Simulation summary

| crystal | symmetry | case | method | ionization potential (IP) [eV] |
|---|---|---|---|---|
| Sc4BBrCl4 | C2/m | (010) surface, 3.6 Å film | DFT-HSE06 | 3.32 |
| BaSrCrO4 | P21/m | (010) surface, 11.5 Å film | DFT-HSE06 | 4.79 |
| CsICl6 | R-3m | (11-20) facet, d_slab = 15.0 Å | mBEEF | 7.79 |
| Hg3ZnTe4 | R3m | (11-20) facet, d_slab = 4.5 Å | DFT-PBEsol | 5.10 |
| BiSO | I4/mmm | (100) facet, d_slab = 7.8 Å | HSEsol+SOC | 5.10 |
| NdO2 (neodymium dioxide) | C2/m | (010) facet, d_slab = 8.0 Å | DFT-PBEsol | 2.85 |
| Zn5S2SeTe2 | R3m | (11-20) surface, 8.1 Å film | N12 | 5.29 |
| Fe2GeO5 | Cmcm | (001) facet, d_slab = 14.2 Å | DFT-HSE06 | 7.88 |